r2SCAN meta-GGA run on Al6Ga2Cu (Immm) finished: unscreened Drude plasma frequency ħω_p = 6.38 eV, lowest of the three principal unscreened plasma energies = 6.13 eV, lowest-energy plasmon = 15.01 eV, solar absorptance of an opaque sample = 35 %, visible light transmission (VLT) through a 10 nm film = 6 %, hyperbolic window width = 0.00 eV
r2SCAN meta-GGA run on RuVTa (P4/nmm) finished: unscreened Drude plasma frequency ħω_p = 4.28 eV, lowest of the three principal unscreened plasma energies = 3.16 eV, lowest-energy plasmon = 10.70 eV, solar absorptance of an opaque sample = 39 %, visible light transmission (VLT) through a 10 nm film = 12 %, hyperbolic window width = 0.00 eV
r2SCAN meta-GGA run on Fe2VNb (P4/mmm) finished: unscreened Drude plasma frequency ħω_p = 4.99 eV, lowest of the three principal unscreened plasma energies = 4.15 eV, lowest-energy plasmon = 18.26 eV, −Re(ε)/Im(ε) at a wavelength of 633 nm = 0.04, solar absorptance of an opaque sample = 38 %, visible light transmission (VLT) through a 10 nm film = 22 %
r2SCAN meta-GGA run on AlIr2YCa (Imm2) finished: unscreened Drude plasma frequency ħω_p = 3.94 eV, lowest of the three principal unscreened plasma energies = 2.98 eV, lowest-energy plasmon = 6.95 eV, −Re(ε)/Im(ε) at a wavelength of 633 nm = 0.01, solar absorptance of an opaque sample = 48 %, visible light transmission (VLT) through a 10 nm film = 36 %
r2SCAN+U run on ZrMn4Ag3O12 (Im-3) finished: unscreened Drude plasma frequency ħω_p = 2.58 eV, solar absorptance of an opaque sample = 67 %, visible light transmission (VLT) through a 10 nm film = 49 %, mean imaginary part of the interband dielectric function from 800 to 2500 nm = 8.5
r2SCAN meta-GGA run on SbAs2P (P4mm) finished: unscreened Drude plasma frequency ħω_p = 2.86 eV, lowest of the three principal unscreened plasma energies = 1.01 eV, lowest-energy plasmon = 18.14 eV, −Re(ε)/Im(ε) at a wavelength of 633 nm = 0.58, solar absorptance of an opaque sample = 24 %, visible light transmission (VLT) through a 10 nm film = 14 %
r2SCAN meta-GGA run on Au4Ag4Mg (I4/mmm) finished: unscreened Drude plasma frequency ħω_p = 7.45 eV, lowest of the three principal unscreened plasma energies = 7.02 eV, −Re(ε)/Im(ε) at a wavelength of 633 nm = 3.8, solar absorptance of an opaque sample = 17 %, visible light transmission (VLT) through a 10 nm film = 51 %, hyperbolic window width = 0.00 eV
r2SCAN+rVV10 run on Ca4Sr2Sb3F2 (I4/mmm) finished: unscreened Drude plasma frequency ħω_p = 1.82 eV, lowest of the three principal unscreened plasma energies = 0.73 eV, lowest-energy plasmon = 0.83 eV, width of the transparency window above the plasmon = 0.00 eV, solar absorptance of an opaque sample = 74 %, visible light transmission (VLT) through a 10 nm film = 71 %